Computed values

ZnNiSiO4 in Cmcm
functional: HSE06
calculated smallest direct gap: 4.86 eV

HP-RbB₃O₅
functional: HSE06
calculated smallest direct gap: 7.61 eV
calculated band gap in the presence of spin-orbit coupling: 7.61 eV

K4TlBr5 in I4/m
functional: HSE06
calculated smallest direct gap: 4.55 eV
calculated band gap in the presence of spin-orbit coupling: 4.07 eV
calculated minimum direct band gap with spin-orbit coupling: 4.07 eV

Rb₆HBr₃F₂ in C2/m
functional: HSE06
calculated smallest direct gap: 5.05 eV
calculated band gap in the presence of spin-orbit coupling: 4.84 eV

FeVAsO₆ in P4₂nm
functional: HSE06
calculated smallest direct gap: 2.97 eV

C14H18Cl2N2O2Pd in P21/c
functional: HSE06
calculated smallest direct gap: 3.51 eV
calculated band gap in the presence of spin-orbit coupling: 3.27 eV

CaV₂O₄ in R3m
functional: r²SCAN+U
calculated smallest direct gap: 1.27 eV
experimental value: CaV2O4 (calcium ferrite type, Pnma): optical gap 0.07 eV (polycrystal, onset of interband conductivity, optical conductivity)

RbAgPtF₆ in P312
functional: r2SCAN
calculated smallest direct gap: 2.73 eV
calculated band gap in the presence of spin-orbit coupling: 2.66 eV